formula  space group  case  method  remark  result
Y3PS2  C2/m  C2/m order  MS2  -  DOS within ~0.4 eV of E_F 0.354 states/eV per atom
BaBiPS4  C2/m, #12  on the lattice of BaBiBS4  DFT (PBEsol)  -  DOS within ~0.4 eV of E_F 0.219 states/eV per atom
Ni4AgPdSn8  C2/m, #12  -3% biaxial strain in the (001) plane, other dimensions held  vdW-DF-cx  -  DOS within ~0.4 eV of E_F 0.330 states/eV per atom
Mg3PbH2  Cmcm, #63  -  HSE06 hybrid DFT  -  DOS within ~0.4 eV of E_F 0.061 states/eV per atom; G_H 25.56 GPa; aggregate Young's modulus Y (VRH) 65.24 GPa; Poisson's ratio (Voigt–Reuss–Hill average) 0.276; longitudinal wave velocity of the polycrystalline aggregate 4.126 km s⁻¹; shear sound speed (polycrystalline) 2.295 km s⁻¹
TaTiIr10  Pmmm, #47  -  LAK  -  DOS within ~0.4 eV of E_F 0.687 states/eV per atom
ordered Al0.5In0.5Bi2Se4  P2/m, #10  -2% uniaxial strain along [100]  DFT (PBEsol)  doubtful: it relaxed to a cell whose proportions differ from the given one's by over 8%  DOS within ~0.4 eV of E_F 0.419 states/eV per atom; strain energy per atom 1.728 meV/atom; σ_uniaxial (tensile > 0) -1.080 GPa
Pt2PdNi4  C2/m, #12  no spin  WC  -  DOS within ~0.4 eV of E_F 2.053 states/eV per atom
Na2CuSbS4  Amm2, #38  -  DFT (PBEsol)  doubtful: it relaxed to a cell whose proportions differ from the given one's by over 8%  DOS within ~0.4 eV of E_F 0.559 states/eV per atom; ΔE vs. I-42m order 118.7 meV/atom
Pd2AlSn  P21/c, #14  -1.6% uniaxial strain along [001]  r2SCAN+D3(BJ)-ATM  -  DOS within ~0.4 eV of E_F 0.255 states/eV per atom; strain energy per atom 1.546 meV/atom; σ_uniaxial (tensile > 0) -1.728 GPa
CrAg5  Cmmm, #65  spins up-up-down  r2SCAN meta-GGA  -  DOS within ~0.4 eV of E_F 0.258 states/eV per atom; spin polarization near the Fermi level -0.29 %; maximum local spin moment 4.021 μ_B; energy relative to the ferromagnetically initialized state -6.484 meV per Cr atom
ordered VPtS3Te0.5Se0.5  P1, #1  spins alternating (001) planes  rVV10  -  DOS within ~0.4 eV of E_F 0.478 states/eV per atom; maximum local spin moment 0.703 μ_B; energy relative to the ferromagnetically initialized configuration 49.49 meV per V atom
Fe3Ir2PdNi6  Pmm2  -  N12  -  DOS within ~0.4 eV of E_F 1.137 states/eV per atom; spin polarization near the Fermi level -31.19 %; maximum local spin moment 2.829 μ_B
Rh2Pt4In7Sn  Pm, #6  -1.6% uniaxial strain along [100]  r2SCAN+SOC  -  DOS within ~0.4 eV of E_F 0.454 states/eV per atom
Cd5HgO6  C2/m  -  WC  -  DOS within ~0.4 eV of E_F 0.298 states/eV per atom
SrCuO6I  P312, #149  -  DFT (PBEsol)  -  DOS within ~0.4 eV of E_F 0.555 states/eV per atom
RuIrO4  Pmn21, #31  +2.4% biaxial strain in the (001) plane, other dimensions held  MS1  -  DOS within ~0.4 eV of E_F 0.462 states/eV per atom; strain energy per atom 23.05 meV/atom; average in-plane stress (σ_xx + σ_yy)/2 (tensile > 0) 14.40 GPa
NbSn4  I-42m, #121  -  DFT (PBEsol)  -  DOS within ~0.4 eV of E_F 0.509 states/eV per atom
ordered Ta0.75Nb0.25Co2Ga  Pm-3m, #221  spins ferromagnetic  MS-B86bl  -  DOS within ~0.4 eV of E_F 0.235 states/eV per atom; spin polarization near the Fermi level 95.51 %; maximum local spin moment 1.089 μ_B
ZrB2C  R-3m, #166  -  PBEsol+SOC  -  DOS within ~0.4 eV of E_F 0.298 states/eV per atom
Ni3ZnAg2Cu9  Cm, #8  -  HSE06 hybrid DFT  -  DOS within ~0.4 eV of E_F 0.340 states/eV per atom
C18H8N4Te2  C2/m, #12  at 1 GPa  TASK  -  DOS within ~0.4 eV of E_F 0.118 states/eV per atom
Y5ScNi2Zn4  C2/m  +2% biaxial strain in the (001) plane  HSE12s  -  DOS within ~0.4 eV of E_F 0.555 states/eV per atom; strain energy per atom 6.371 meV/atom; average in-plane stress (σ_xx + σ_yy)/2 (tensile > 0) 2.416 GPa
MoReS2Te2  Imm2, #44  +1.6% biaxial strain in the (001) plane, other dimensions held  r2SCAN meta-GGA  -  DOS within ~0.4 eV of E_F 0.427 states/eV per atom; strain energy per atom 4.965 meV/atom; average in-plane stress (σ_xx + σ_yy)/2 (tensile > 0) 2.221 GPa
Lu2Ru2O7  Fd-3m, #227  -  DFT-LDA  -  DOS within ~0.4 eV of E_F 0.749 states/eV per atom; spin polarization near the Fermi level -10.87 %; maximum local spin moment 0.359 μ_B
ScTiNb2Si2  Ima2  -  HSEsol  -  DOS within ~0.4 eV of E_F 0.527 states/eV per atom
TaNbZr2Ti4As4  Amm2  -  DFT (PBEsol)  -  DOS within ~0.4 eV of E_F 0.670 states/eV per atom
NpSi2 (neptunium disilicide)  C2/c, #15  +4.5% biaxial strain in the (001) plane, other dimensions held  DFT (PBEsol)  -  DOS within ~0.4 eV of E_F 2.015 states/eV per atom; average in-plane stress (σ_xx + σ_yy)/2 (tensile > 0) 9.465 GPa
Y5Ti3N8  R-3m  C2/m order with 50% unlike pairs  DFT-LDA  -  DOS within ~0.4 eV of E_F 0.285 states/eV per atom
HfTaO4  P4/nmm  -  r2SCAN meta-GGA  -  DOS within ~0.4 eV of E_F 0.662 states/eV per atom
Pt5Si3  Pbam, #55  -  DFT-LDA  -  DOS within ~0.4 eV of E_F 0.317 states/eV per atom
Fe5Ru4Si3  Imm2, #44  on the lattice of Fe5Co4Si3  HSE06 hybrid DFT  -  DOS within ~0.4 eV of E_F 0.192 states/eV per atom; spin polarization near the Fermi level 3.26 %; maximum local spin moment 3.296 μ_B
Ti3V3MoCo  R-3, #148  -  r2SCAN meta-GGA  -  DOS within ~0.4 eV of E_F 1.092 states/eV per atom